DFT results

| Compound | Space group | Method | Formation energy per atom [eV/atom] |
|---|---|---|---|
| ordered WSe₀.₂₅Te₁.₇₅ | Pm, No. 6 | PBE+D3(BJ) | -0.12 |